anatase (TiO2)_8 containing 1 substitutional Hf at Ti positions, stress-free, space group P-42m, the ideal anatase cell's axes a ≤ b, single domain at 0 K and fixed strain
functional: LDA
remark: the same calculation in r2SCAN+rVV10 missed its lab check
b-axis relative permittivity between −1 and +1 MV/cm: 59.1
change in polarization along b on applying 1 MV/cm: 5.15 μC cm⁻²
W_st (1 MV/cm, E ∥ b): 2.53 J/cm³

rutile TiO2 codoped with 1 Al_Ti and 1 Ta_Ti per 8 f.u., most energetically favorable configuration examined, (001) film with -2% biaxial misfit strain, symmetry Cm, ideal rutile parent-cell axes a ≤ b, constant-strain monodomain response at 0 K
functional: r2SCAN+rVV10 with PBEsol's Born charges and ε∞
remark: this method missed its lab check; the cell is polar, so this may be a frozen ferroelectric's response; undoped rutile TiO2 comes out much too soft
out-of-plane differential permittivity averaged over fields from −1 to +1 MV/cm: 85.6
out-of-plane ΔP at 1 MV/cm (stiffer polarity): 7.48 μC cm⁻²
energy stored per unit volume at a through-thickness field of 1 MV/cm of the stiffer polarity: 3.72 J/cm³

anatase TiO2 with 2 Al for Ti and 1 O vacancy in 8 formula units, lowest arrangement found, (101) film at -2% biaxial strain, space group P-1, the ideal anatase cell's axes, single domain at 0 K and fixed strain
functional: GGA-PBEsol
remark: the same calculation in r2SCAN+rVV10 missed its lab check; the anatase cell is partly reconstructed; functionals give different space groups; for one orientation of the dopants
out-of-plane differential permittivity averaged over fields from −1 to +1 MV/cm: 17.1
change in out-of-plane polarization from 0 to 1 MV/cm: 1.43 μC cm⁻²
energy-storage density W at 1 MV/cm normal to the film: 0.72 J/cm³

perovskite-structured BaTiO3, (001)-oriented film under -3% biaxial strain, space group P4mm, pseudocubic axes with a ≤ b, single domain, 0 K, constant strain
functional: GGA-PBEsol
remark: the same calculation in r2SCAN+rVV10 missed its lab check; the cell is polar, so this may be a frozen ferroelectric's response
out-of-plane differential permittivity averaged over fields from −1 to +1 MV/cm: 20.7
out-of-plane ΔP at 1 MV/cm (stiffer polarity): 1.74 μC cm⁻²
energy stored per unit volume at a through-thickness field of 1 MV/cm of the stiffer polarity: 0.87 J/cm³

anatase TiO2 with 1 V for Ti and 1 N for O in 8 formula units, lowest arrangement found, stress-free, space group Cm, the ideal anatase cell's axes a ≤ b, single domain at 0 K and fixed strain
functional: r2SCAN+rVV10 with PBEsol's Born charges and ε∞
remark: this method missed its lab check
b-axis relative permittivity between −1 and +1 MV/cm: 53.3
induced polarization along b at 1 MV/cm (stiffer sense): 4.53 μC cm⁻²
energy stored per unit volume in a 1 MV/cm field along the stiffer of the ±b directions: 2.23 J/cm³
change in polarization on applying 1 MV/cm along the softer of the ±b directions: 4.72 μC cm⁻²
energy-storage density W at E = 1 MV/cm (E ∥ b, softer polarity): 2.36 J/cm³

anatase TiO2 with 4 Ta for Ti and 1 Ti vacancy in 16 formula units, lowest arrangement found, stress-free, space group C2, the ideal anatase cell's axes a ≤ b, single domain at 0 K and fixed strain
functional: GGA-PBEsol
remark: the same calculation in r2SCAN+rVV10 missed its lab check; functionals disagree on whether it's polar
b-axis relative permittivity between −1 and +1 MV/cm: 105
induced polarization along b at 1 MV/cm (stiffer sense): 8.48 μC cm⁻²
energy stored per unit volume in a 1 MV/cm field along the stiffer of the ±b directions: 3.44 J/cm³
change in polarization on applying 1 MV/cm along the softer of the ±b directions: 9.85 μC cm⁻²
energy-storage density W at E = 1 MV/cm (E ∥ b, softer polarity): 3.72 J/cm³

rutile-phase TiO2 containing 2 Al in place of Ti and 1 vacant O site per 16 formula units, fully strained single-domain (101) epilayer on MoO2, lowest-energy configuration sampled, SG P1, axes as in ideal rutile, at 0 K and constant strain
functional: GGA-PBEsol
remark: the same calculation in r2SCAN+rVV10 missed its lab check; the rutile cell can't hold a distortion that may lower it; for one orientation of the dopants; seems to include a switch that may be irreversible; the cell is polar, so this may be a frozen ferroelectric's response; undoped rutile TiO2 comes out much too soft
out-of-plane differential permittivity averaged over fields from −1 to +1 MV/cm: 173
out-of-plane ΔP at 1 MV/cm (stiffer polarity): 9.53 μC cm⁻²
energy stored per unit volume at a through-thickness field of 1 MV/cm of the stiffer polarity: 4.66 J/cm³

rutile TiO2 with 6 Ti replaced by Zr in a supercell of 8 formula units, one quasirandom arrangement, zero-stress geometry, space group Cm (No. 8), ideal rutile axis convention a ≤ b, one domain, strain clamped, 0 K
functional: GGA-PBEsol
remark: the same calculation in r2SCAN+rVV10 missed its lab check; the cell is polar, so this may be a frozen ferroelectric's response; undoped rutile TiO2 comes out much too soft
b-axis relative permittivity between −1 and +1 MV/cm: 50.7
induced polarization along b at 1 MV/cm (stiffer sense): 4.36 μC cm⁻²
energy stored per unit volume in a 1 MV/cm field along the stiffer of the ±b directions: 2.15 J/cm³
change in polarization on applying 1 MV/cm along the softer of the ±b directions: 4.45 μC cm⁻²
energy-storage density W at E = 1 MV/cm (E ∥ b, softer polarity): 2.22 J/cm³

perovskite-structured SrTiO3, (111) film clamped to the lattice of SrNbO3, space group Cc, pseudocubic axes a ≤ b ≤ c, single domain at 0 K and fixed strain
functional: r2SCAN+rVV10 with PBEsol's Born charges and ε∞
remark: this method missed its lab check; the cell is polar, so this may be a frozen ferroelectric's response; omits the quantum motion that keeps real SrTiO3 non-polar
out-of-plane differential permittivity averaged over fields from −1 to +1 MV/cm: 62.0
out-of-plane ΔP at 1 MV/cm (stiffer polarity): 5.24 μC cm⁻²
energy stored per unit volume at a through-thickness field of 1 MV/cm of the stiffer polarity: 2.61 J/cm³

Hf-alloyed BaTiO3 perovskite with 6 Hf on the Ti sublattice per 8 formula units, 1 SQS cell, unstressed, sp. gr. P4mm, a_pc ≤ b_pc ≤ c_pc, monodomain, 0 K, const. strain
functional: GGA-PBEsol
remark: not checked against measurements; the cell is polar, so this may be a frozen ferroelectric's response; its symmetry isn't settled
b-axis relative permittivity between −1 and +1 MV/cm: 77.1
change in polarization along b on applying 1 MV/cm: 6.74 μC cm⁻²
W_st (1 MV/cm, E ∥ b): 3.20 J/cm³

perovskite SrTiO3 with 6 Ba for Sr in 8 formula units, one quasi-random cell, stress-free, space group Cm, pseudocubic axes a ≤ b ≤ c, single domain at 0 K and fixed strain
functional: GGA-PBEsol
remark: the same calculation in r2SCAN+rVV10 missed its lab check; seems to include a switch that may be irreversible; the cell is polar, so this may be a frozen ferroelectric's response; omits the quantum motion that keeps real SrTiO3 non-polar
dielectric constant along a between fields of ±1 MV/cm: 275
induced polarization along the a axis at 1 MV/cm for the stiffer field polarity: 5.70 μC cm⁻²
energy storage density at 1 MV/cm along the a axis, in the stiffer sense: 2.62 J/cm³
ΔP_a at E = 1 MV/cm (softer polarity): 42.80 μC cm⁻²
energy storage density (ESD) at 1 MV/cm in the softer of the ±a directions: 3.64 J/cm³

rutile TiO2 with 1 Ti replaced by Sn in a supercell of 8 formula units, (001) film at +2% biaxial strain, space group P1, the ideal rutile cell's axes a ≤ b, single domain at 0 K and fixed strain
functional: GGA-PBEsol
remark: the same calculation in r2SCAN+rVV10 missed its lab check; functionals disagree on whether it's polar; the cell is polar, so this may be a frozen ferroelectric's response; undoped rutile TiO2 comes out much too soft
out-of-plane differential permittivity averaged over fields from −1 to +1 MV/cm: 179
out-of-plane ΔP at 1 MV/cm (stiffer polarity): 14.00 μC cm⁻²
energy stored per unit volume at a through-thickness field of 1 MV/cm of the stiffer polarity: 6.60 J/cm³

anatase TiO2:Al,Cl (1 Al replacing Ti, 1 Cl replacing O, 8-formula-unit cell), lowest-energy configuration found, relaxed to zero stress, space group P1, parent anatase axes with a ≤ b, single domain at 0 K and constant strain
functional: LDA
remark: the same calculation in r2SCAN+rVV10 missed its lab check; the cell is polar, so this may be a frozen ferroelectric's response
b-axis relative permittivity between −1 and +1 MV/cm: 69.4
induced polarization along b at 1 MV/cm (stiffer sense): 4.95 μC cm⁻²
energy stored per unit volume in a 1 MV/cm field along the stiffer of the ±b directions: 2.39 J/cm³
change in polarization on applying 1 MV/cm along the softer of the ±b directions: 7.17 μC cm⁻²
energy-storage density W at E = 1 MV/cm (E ∥ b, softer polarity): 3.95 J/cm³

perovskite-structured SrTiO3, (001) film at 0% biaxial strain, space group Cc, pseudocubic axes a ≤ b, single domain at 0 K and fixed strain
functional: GGA-PBEsol
remark: the same calculation in r2SCAN+rVV10 missed its lab check; functionals disagree on how polar it is; seems to include a switch that may be irreversible; the cell is polar, so this may be a frozen ferroelectric's response; its symmetry isn't settled; omits the quantum motion that keeps real SrTiO3 non-polar
out-of-plane differential permittivity averaged over fields from −1 to +1 MV/cm: 258
out-of-plane ΔP at 1 MV/cm (stiffer polarity): 10.64 μC cm⁻²
energy stored per unit volume at a through-thickness field of 1 MV/cm of the stiffer polarity: 4.29 J/cm³

rutile cell of 8 TiO2 formula units with 1 Ti replaced with Al and 1 H inserted interstitially, fully strained single-domain (101) epilayer on RuO2, lowest-energy configuration sampled, SG P1, axes as in ideal rutile, at 0 K and constant strain
functional: r2SCAN+rVV10 with PBEsol's Born charges and ε∞
remark: this method missed its lab check; for one orientation of the dopants; undoped rutile TiO2 comes out much too soft
out-of-plane differential permittivity averaged over fields from −1 to +1 MV/cm: 118
out-of-plane ΔP at 1 MV/cm (stiffer polarity): 9.44 μC cm⁻²
energy stored per unit volume at a through-thickness field of 1 MV/cm of the stiffer polarity: 4.55 J/cm³

perovskite SrTiO3:Mg,Nb (1 Mg_Ti + 2 Nb_Ti per 4 f.u.), minimum-energy configuration among those sampled, fully optimized, P1 symmetry, a ≤ b ≤ c in pseudocubic notation, monodomain, clamped-cell response at 0 K
functional: r2SCAN+rVV10 with PBEsol's Born charges and ε∞
remark: this method missed its lab check; functionals disagree on how polar it is; seems to include a switch that may be irreversible; the cell is polar, so this may be a frozen ferroelectric's response; omits the quantum motion that keeps real SrTiO3 non-polar
dielectric constant along a between fields of ±1 MV/cm: 136
induced polarization along the a axis at 1 MV/cm for the stiffer field polarity: 8.25 μC cm⁻²
energy storage density at 1 MV/cm along the a axis, in the stiffer sense: 3.12 J/cm³
ΔP_a at E = 1 MV/cm (softer polarity): 15.73 μC cm⁻²
energy storage density (ESD) at 1 MV/cm in the softer of the ±a directions: 3.99 J/cm³